formula; symmetry; system; theory; remark; result
transfer of the CH₃C(O)CC(CH₃)O ligand from adsorbed Ir(CH₃C(O)CC(CH₃)O) to the Ir(111) surface, giving Ir* and CH₃C(O)CC(CH₃)O*; -; -; rev-vdW-DF2; -; "Ir-O distance in the transition state (breaking bond) 2.68 Å; magnitude of the transition state's imaginary frequency (rigid slab) 91 cm-1; net Bader charge on the adsorbate in the transition state -0.50 e; zero-point correction to the forward barrier -0.02 eV"
the reaction SiH2SiH2* → 2 SiH2* on Si-terminated IrSi(011) (axes b < a < c); -; -; RPBE//rev-vdW-DF2; "an adsorbate has partly split; a pose with a barely broken bond is lower"; activation barrier from the adsorbed reactant 0.52 eV
AlMe2Cl adsorbed on hydroxylated α-Al2O3(0001), with 15.3 bridging OH per nm²; -; undissociated, 0.73 molecules/nm²; ωB97M-V//r2SCAN+rVV10; "not checked against measurements; counts from the monomer, though the vapour can be largely dimers"; adsorption energy (negative if bound) -2.01 eV
(111)-oriented CoSi₂ with a bare surface ending in the atomic planes Si, Co, Si; -; "Cl atom (in CH3Cl2Si; bonded to Si) of reacted SiMeCl3 (split into CH3Cl2Si (on Co and Si) and Cl (on Co and Si)), adsorption density 0.91 nm⁻²"; r2SCAN+rVV10; other products may be lower; "bond length Cl-Si 2.10 Å; height above the adsorbate-free surface's top heavy atom 2.8 Å"
reaction [TeO(OH)₅]⁻ + C₂H₄O₂ ⇌ [TeO(C₂H₃O₂)(OH)₄]⁻ + H₂O in aqueous solution; -; ligand, in any protonation state: acetate; LC-ωPBE-D3(BJ)/SMD//B3LYP-D4 with no outer waters; not checked against measurements, and ωB97M-V/SMD's mean absolute error on binding constants is 8.1 log units; log10 of the equilibrium constant at 25 °C -1.1
N₂H₄* + Br* → NH₂NH* + HBr* on Mo(110) predosed to 5.3 Br per nm²; -; periodic surface cell of 1.12 square nanometres; optB88-vdW//rev-vdW-DF2; "not checked against measurements; the layer rearranges into a higher form than its reference, and a lower one may exist"; reaction energy (each species adsorbed separately) 1.06 eV
gas-phase dissociation Hthd⁺ → thd + H⁺; -; parent molecule: 2,2,6,6-tetramethyl-3,5-heptanedione (enol), thd: the neutral radical of the 2,2,6,6-tetramethyl-3,5-heptanedionato ligand; ωB97M-V//ωB97X-D3(BJ); not checked against measurements; dissociation energy at 0 K 9.30 eV
a shorted capacitor of tetragonal (P4mm) BaTiO3 (001) between TiC(001) electrodes; -; 17 cation planes thick, ending in BaO, rock-salt TiC strained to fit the film, abrupt single-domain model, planes counted from the interface that the polarization points away from; r2SCAN+rVV10; "not checked against measurements; the electrode is strained by up to 8.2%"; "density of states at the Fermi level in cation plane 13 8.3e-05 per eV per cation; density of states at the Fermi level in cation plane 14 0.0031 per eV per cation; density of states at the Fermi level in cation plane 15 5.1e-05 per eV per cation; density of states at the Fermi level in cation plane 16 0.00075 per eV per cation; density of states at the Fermi level in cation plane 17 0.0019 per eV per cation"
amorphous SiO₂ film surface with an areal OH density of 4.1/nm²; -; "reaction O-[C6H15Si]* + MoCl5 → O-MoCl4* + [C6H15Si]Cl at a full inhibitor layer of butyl(dimethylamino)dimethylsilane (bound by SiMe2(nBu)(NMe2) + H* → SiC6H15* + C2H7N; 2.1 per nm²), 1.45 nm² periodic slab model"; r2SCAN+rVV10; "an unconfirmed saddle; one patch of a glass that a learned potential made; the slab has a lower form"; "reacting Si-Cl distance at the transition state 2.57 Å; reacting Mo-O distance at the transition state 2.22 Å; reacting Si-O distance at the transition state 2.11 Å; reacting Mo-Cl distance at the transition state 2.37 Å"
one Hf atom in W(110) (substitutional site, top surface layer); -; -; RPBE on rescaled rev-vdW-DF2 geometries; the same calculation in rev-vdW-DF2 missed its lab check on pure metals; "substitution energy (Hf taken from solid Hf, W returned to solid W) -1.04 eV; segregation energy (from the like site 4.4 Å deep, negative if this site is favored) -0.82 eV"
amorphous InGaZnO4 of low density (5.24 g/cm³); -; "O atom (bonded to 3 Ga; 3.57 Å from the defect) at interstitial H (charge -1; as H on metal; nearest metals In at 1.9 Å, In at 2.1 Å, Ga at 3.1 Å, Ga at 3.1 Å and Zn at 3.4 Å)"; LAK on r2SCAN geometries; "such values missed their lab check; a learned potential made the glass; usually not the lowest form at this charge"; quadrupole coupling C_Q of ¹⁷O 5.80 MHz
the reaction CHCNH* → CNH* + CH* on Rh(111); -; -; rev-vdW-DF2; not checked against measurements; reaction energy (each species adsorbed separately) -0.51 eV
gas-phase dissociative electron attachment e⁻ + Co(MeCp)2 → Co(MeCp)⁻ + MeCp; -; -; PBE0-D3(BJ)//ωB97X-D3(BJ); not checked against measurements; thermochemical threshold energy at 0 K 2.80 eV
P21/c HfO₂; -; film constrained in plane to the (011) net of the polar phase, biaxially strained by +2%, in its own energetically favored orientation; DFT-r2SCAN; not checked against measurements; energy relative to the polar Pca21 film 31.1 meV per formula unit
gaseous SeCl; -; -; ωB97M-V//PBE0-D3(BJ); -; ground-state spin multiplicity 2
first activated complex in the rupture of the Si-N bond of the SiCN model cluster Si(CH₃)₂(NH₂)-NHSiH₃ by the F⁻ anion in aqueous medium; -; "3 further explicit waters, etchant at 1 mol/L, associative path; at this point: Si-F forms"; B3LYP-D4/C-PCM; -; "Si-N distance (bond to the leaving group) 1.834 Å; magnitude of the imaginary frequency 123 cm-1; Si-F distance (forming bond) 2.238 Å; angle between the forming bond and the bond to the leaving group 172 degrees"
amorphous Si3N4 with 4.3 NH2 and 4.3 NH per nm², carrying the product of N-H* + WCl5 → N-WCl4* + HCl; -; H2 adsorbed, 1.16 nm² cell; r2SCAN+rVV10; "one patch of a glass that a learned potential made; the slab has a lower form"; "shortest distance from the molecule's H to the surface's W 2.83 Å; net Bader charge of the adsorbed molecule 0.01 e"
rhombohedral yttrium oxide fluoride; -; silicon interstitial; DFT-r2SCAN; this charge state isn't settled; Bader charge of the Si atom (defect charge -3) -0.67 e
bond cleavage in gaseous CrS₂⁻ yielding CrS⁻ and a neutral S atom; -; -; ωB97M-V//ωB97X-D3(BJ); "not checked against measurements; the double hybrid and the other functionals disagree; spin-contaminated"; dissociation energy at 0 K 4.77 eV
C(CH₃)CH₂CH₂CHCH ring adsorbed on Ru(0001); -; -; rev-vdW-DF2; -; "net Bader charge on the adsorbate -0.33 e; work function change on adsorption (one adsorbate per 1.02 nm²) -1.01 eV; highest harmonic wavenumber of the adsorbate 3027 cm-1"
Mo₃Te₄; R-3; relaxed using the r2SCAN functional; r2SCAN with spin–orbit coupling + Boltzmann transport with a constant mean free path; "the same calculation in r2SCAN missed its lab check; its Fermi surface is small, so slight doping could change this greatly; the mean Hall coefficient's sign depends on the scattering that is assumed"; "apparent carrier density from the size of the mean Hall coefficient at 295 K 0.339 ×10²² cm⁻³; Hall mobility at 295 K per nm of mean free path 1.18 cm²/(V s)"
m-zirconium(IV) oxide; -; complex of a hydrogen interstitial and a vacancy on the oxygen sublattice, charge -2, spin 1/2, on the O site with 4 Zr at a mean 2.21 Å, about C1 symmetry, nucleus: Zr with 6 O at 2.11 to 2.29 Å, with the most spin; PBEsol on HSE06 geometries; "hardly checked against measurements for such a metal; the orbital term is left out, and may be large; the isotropic part lacks core polarization"; axial ⁹¹Zr hyperfine coupling b (A∥ = a + 2b) 6.78 MHz
amorphous Ta2O5 with 4.7 OH per nm²; -; inhibitor layer of acetylacetone (enol) (bound by Hacac + OH* → C5H7O2* + H2O), 1.27 nm² cell, 0.8 molecules per nm²; r2SCAN+rVV10; "one patch of a glass that a learned potential made; the slab has a lower form"; "highest occupied level of the slab (relative to vacuum) -6.25 eV; lowest unoccupied level of the slab (relative to vacuum) -2.89 eV"
vacant C site near the SiO₂/4H-SiC interface, SiO₂ on both polar faces; -; z = 0.6 Å on the 4H-SiC side of interface 2 (C-face (000-1) 4H-SiC against SiO₂), bonded to 4 Si atoms; DFT-HSE06; "one site in one model; the defect moves or rebonds away from this site; this method missed its lab check; includes rebonding"; "vertical level above valence band of 4H-SiC (charge +1 to 0) 3.38 eV; relaxation energy after the vertical transition (charge +1 to 0) 1.47 eV; vertical level above valence band of 4H-SiC (charge 0 to +1) 0.47 eV; relaxation energy after the vertical transition (charge 0 to +1) 1.45 eV; mass-weighted displacement ΔQ between the charge states (+1/0) 16.3 amu^½ Å"